First-principles data

Within r²SCAN+rVV10, a Hf atom (bonded to 4 Cl, and to N of the surface) of intact adsorbed HfCl4 on bare (100) face of TiN (coverage 0.86 per nm²) is found to have a bond distance R(Hf–Cl) of 2.45 Å, a distance from adsorbate Hf to the bonded surface N atom of 2.02 Å and a height relative to the topmost heavy atom of the surface before adsorption of 2.2 Å.
A Hf atom (in Cl3Hf; bonded to 3 Cl, and to Si of the surface) of the adsorbed product of the step Si-H* + HfCl4 → Si-HfCl3* + HCl on Si(111) slab with every first-layer Si singly terminated by H (coverage 0.87 per nm²) was studied in r²SCAN+rVV10 (remark: the product may have lower forms), where its bond distance R(Hf–Cl) equals 2.30 Å, its distance from adsorbate Hf to the bonded surface Si atom equals 2.69 Å and its height relative to the topmost heavy atom of the surface before adsorption equals 2.8 Å.